DFT results

At the r2SCAN level, Sb substituting for Ge (site 4 of 4) in Sn3SiGe4 (P3m1) (6.25% Sb) shows a density of states within about 0.4 eV of the Fermi level of 0.122 states/eV per atom.
Measurements on Rh (fcc, Fm-3m) find a work function of 4.8 eV (photoelectric). At the PBE level, a (3 1 1) slab of Rh (Fm-3m) (12.5 Å thick film) shows a work function of 4.5 eV.
According to RPBE, a (1 0 0) slab of In2BAs3 (Imm2) (3.9 Å thick film) has a calculated band gap of 1.2 eV.
According to PBE, orthorhombic TiNiSi (Pnma) has a formation energy of -0.8 eV/atom.